Computed values

1. BaGa4 (I4/mmm): r²SCAN theoretical bandgap energy 0.00 eV
2. TiNi2Al5 (P2/m), In atom occupying an Al lattice site (InAl) (site 3 of 4), 1 in 20: HSE06 density of states within about 0.4 eV of the Fermi energy 0.414 states/eV per atom
3. Ta5GaB2 (Fmmm), C substituting for B, 1 in 8: HSE06 density of states within about 0.4 eV of the Fermi energy 0.315 states/eV per atom
4. Ba2HfOS3 (Immm): MACE-MPA-0 (machine-learned potential) polycrystalline shear modulus in the Voigt-Reuss-Hill approximation 26.69 GPa, polycrystalline Young's modulus (Hill) 69.78 GPa, Poisson's ratio νH in the Hill approximation 0.307, aggregate compressional wave velocity VP 4.177 km s⁻¹, polycrystalline transverse sound velocity 2.204 km s⁻¹, Debye characteristic temperature from elastic data 252.9 K
5. Heusler MgNi2Sb (110) surface, 4.3 Å film: HSE06 (remark: doubtful) density of states within about 0.2 eV of the Fermi energy 0.340 states/eV per atom
6. ordered AlP0.25As0.5Sb0.25 (100) surface (I-42m), 5.7 Å film: r²SCAN surface formation energy 0.53 J/m2
7. Al6BAs7 (R3m), neutral B vacancy defect (VB), 56-atom cell: r²SCANh (remark: doubtful: the k-mesh, or the interpolation on it, may be too coarse) theoretical maximum bandgap in the neighbourhood of the Fermi energy 0.381 eV, theoretical energy of the lowest unoccupied state relative to the highest occupied state 0.130 eV
8. Tl2AlF5 (Cmcm), In atom occupying a Tl lattice site (InTl), 1 in 8: r²SCAN ΔE_sub 0.44 eV
9. LaNiRhSn2 (100) surface (P4/nmm), 4.4 Å film: r²SCAN theoretical bandgap energy 0.00 eV
10. TiCoAl2, (11-20) film, about 8 Å thick (on the ordered crystal's own axes), with Cu for the outermost Al: r²SCAN theoretical bandgap energy 0.00 eV
11. Ti3Co4Zn (R-3m), Hf substituting for Ti (14-fold site), 1 in 12: r²SCAN ΔE_sub 0.23 eV
12. Cs2Bi2O5 (P1), N atom occupying an O lattice site (NO) (site 5 of 5), 10% N: r²SCAN (remark: doubtful: the cell isn't fully relaxed) total spin moment ms of the cell 1 μ_B, maximum site-projected spin moment 0.465 μ_B
13. Ba2CuWO6 (I4/mmm): r²SCAN a 5.543 Å, lattice parameter c 8.779 Å
14. TaNb2C2 (R-3m), Mo atom occupying a Nb lattice site (MoNb), 1 in 14: vdW-DF2 (remark: doubtful: it includes the strain energy of another functional's geometry) ΔE_sub 0.86 eV
15. Ta2NbMoB4 (Amm2), neutral B vacancy defect (VB) (site 2 of 3), 24-atom cell: r²SCAN displacement d_max of the most displaced host atom 0.065 Å
16. Pt3Au2Cu4 (C2/m): PBEsol (remark: without LO-TO splitting) top zone-centre optical mode 215 cm⁻¹